Formula, Symmetry, Functional, Result
CuTlFr2Br6, "Fm-3m, cubic", r2SCAN+rVV10, "band centre from the Fermi level (filled shells, Br 4p) -2.12 eV"
La2Mn2Si2C, C2/m, r2SCAN, "band centre from the Fermi level (filled shells, Si 3p) -2.51 eV; electrons per atom (filled shells, C 2p) 3.2; band centre from the Fermi level (filled shells, C 2p) -3.36 eV"